CuIn2 in Amm2 (at 2 GPa) was studied in DFT (PBEsol) (remark: doubtful), where its longest center-to-vertex distance in the In coordination polyhedron equals 3.275 Å.

monoclinic ordered Sc<sub>0.5</sub>In<sub>0.5</sub>N in C2/m (+3% (001) biaxial strain) was studied in DFT (PBEsol), where its longest center-to-vertex distance in the In coordination polyhedron equals 2.407 Å and its relative change in the (001) interplanar spacing equals -2.333 %.

monoclinic InTiN<sub>2</sub> in C2/m (ε_[010] = +0.5%, uniaxial) was studied in DFT (PBE), where its longest center-to-vertex distance in the In coordination polyhedron equals 2.390 Å and its mean transverse normal strain equals -0.148 %.

orthorhombic In<sub>2</sub>Sc<sub>2</sub>YN<sub>5</sub> in Imm2 (+0.8% (001) biaxial strain) was studied in DFT (PBEsol), where its longest center-to-vertex distance in the In coordination polyhedron equals 2.391 Å and its relative change in the (001) interplanar spacing equals -0.468 %.

In3Na5O4 in Pmm2 (+1% uniaxial strain along [010]) was studied in DFT (r2SCAN), where its longest center-to-vertex distance in the In coordination polyhedron equals 2.274 Å.

orthorhombic In<sub>6</sub>P<sub>5</sub>As in C222 (+2.4% (001) biaxial strain) was studied in DFT (r2SCAN), where its longest center-to-vertex distance in the In coordination polyhedron equals 2.641 Å and its relative change in the (001) interplanar spacing equals -2.647 %.

monoclinic ordered InP<sub>0.75</sub>As<sub>0.25</sub> in Cm (-0.5% (010) biaxial strain) was studied in DFT (PBEsol), where its longest center-to-vertex distance in the In coordination polyhedron equals 2.618 Å and its relative change in the (010) interplanar spacing equals 0.362 %.

Within rev-vdW-DF2, orthorhombic InB<sub>7</sub>N<sub>8</sub> in Cmm2 (at 4 GPa) is found to have a longest center-to-vertex distance in the In coordination polyhedron of 1.887 Å and a volume strain ε<sub>V</sub> of -7.770 %.

monoclinic YGaIn<sub>2</sub>N<sub>4</sub> in Pm (ε_[001] = -1%, uniaxial) was studied in DFT (r2SCAN), where its longest center-to-vertex distance in the In coordination polyhedron equals 2.181 Å and its mean transverse normal strain equals 0.384 %.

Within DFT (PBE), orthorhombic Sn<sub>5</sub>In in F222 is found to have a longest center-to-vertex distance in the In coordination polyhedron of 3.227 Å.

Within PBE+D3(BJ), monoclinic GaIn<sub>2</sub>Se<sub>2</sub>S in Cm (+0.8% (100) biaxial strain) is found to have a longest center-to-vertex distance in the In coordination polyhedron of 2.768 Å and a relative change in the (100) interplanar spacing of -0.512 %.

Within DFT (PBEsol), monoclinic ordered Al<sub>2.5</sub>In<sub>0.5</sub>N<sub>2</sub>As in Cm (ε_[001] = -1.2%, uniaxial) is found to have a longest center-to-vertex distance in the In coordination polyhedron of 2.174 Å and a mean transverse normal strain of 0.488 %.

orthorhombic ordered Sc<sub>0.25</sub>In<sub>0.25</sub>Al<sub>0.25</sub>Ga<sub>0.25</sub>N in Imma (-0.8% (010) biaxial strain) was studied in DFT (PBEsol), where its longest center-to-vertex distance in the In coordination polyhedron equals 2.291 Å and its relative change in the (010) interplanar spacing equals 0.454 %.

In3GaPAs3 in Pmm2 (-3% biaxial strain in the (001) plane) was studied in DFT (PBEsol), where its longest center-to-vertex distance in the In coordination polyhedron equals 2.616 Å and its relative change in the (001) interplanar spacing equals 3.117 %.

Within DFT (PBE), orthorhombic ordered In<sub>0.8</sub>Ga<sub>0.2</sub>P<sub>0.4</sub>As<sub>0.6</sub> in Imm2 (+1% (100) biaxial strain) is found to have a longest center-to-vertex distance in the In coordination polyhedron of 2.676 Å and a relative change in the (100) interplanar spacing of -0.605 %.

monoclinic ordered CuIn<sub>0.5</sub>Ga<sub>0.5</sub>O<sub>2</sub> in C2/m (at 5 GPa) was studied in DFT (r2SCAN), where its longest center-to-vertex distance in the In coordination polyhedron equals 2.155 Å and its volume strain ε<sub>V</sub> equals -3.136 %.

Y9Sc2InN12 in C2/m (+2% uniaxial strain along [001]) was studied in DFT (PBE), where its longest center-to-vertex distance in the In coordination polyhedron equals 2.455 Å and its mean transverse normal strain equals -0.371 %.

Within DFT (PBEsol), In2SbCl in Pmn21 is found to have a longest center-to-vertex distance in the In coordination polyhedron of 3.206 Å.

monoclinic InGaO<sub>3</sub> in C2/m (at 8 GPa) was studied in DFT (PBEsol), where its longest center-to-vertex distance in the In coordination polyhedron equals 2.342 Å and its volume strain ε<sub>V</sub> equals -4.907 %.

orthorhombic ordered In<sub>0.75</sub>Ga<sub>0.25</sub>P<sub>0.25</sub>Sb<sub>0.75</sub> in Pmm2 was studied in DFT (PBE), where its longest center-to-vertex distance in the In coordination polyhedron equals 2.837 Å.

Within DFT (r2SCAN), Sc3InN4 in P21/m (-0.75% uniaxial strain along [100]) is found to have a longest center-to-vertex distance in the In coordination polyhedron of 2.323 Å and a mean transverse normal strain of 0.161 %.

monoclinic ordered In<sub>0.875</sub>Al<sub>0.125</sub>P<sub>0.875</sub>As<sub>0.125</sub> in Pm (+0.5% (001) biaxial strain) was studied in DFT (r2SCAN), where its longest center-to-vertex distance in the In coordination polyhedron equals 2.621 Å and its relative change in the (001) interplanar spacing equals -0.281 %.

Within DFT (r2SCAN), YSc4InN6 in Amm2 (-1.2% biaxial strain in the (001) plane) is found to have a longest center-to-vertex distance in the In coordination polyhedron of 2.345 Å and a relative change in the (001) interplanar spacing of 1.399 %.

monoclinic In<sub>4</sub>NPAs<sub>2</sub> in Pm (ε_[010] = +2.4%, uniaxial) was studied in DFT (PBE), where its longest center-to-vertex distance in the In coordination polyhedron equals 2.651 Å and its mean transverse normal strain equals -0.631 %.